Calculated properties

compound, space group, functional, remark, formation energy from the elements [eV/atom]
Nb2F, Fmmm, PET-MAD-S 1.6 (machine-learned potential), -, -1.17
WGeSi, I4mm, revPBE, -, -0.07
DyV4Al8, I4/mmm, DFT-PBE, -, -0.26
Zr3Si3N8, R3, PET-OMat-S+D3(BJ) (machine-learned potential), -, -1.27
PbTiO2S, P4mm, MS2, doubtful: it includes the strain energy of another functional's geometry, -1.89
ErNbS4, I-4m2, DFT (r2SCAN), doubtful: it includes the strain energy of another functional's geometry, -1.38
W2MoN3, P-6m2, PET-MAD-S 1.6 (machine-learned potential), -, -0.28
TaW5N6, Cm, DFT-PBE, -, -0.25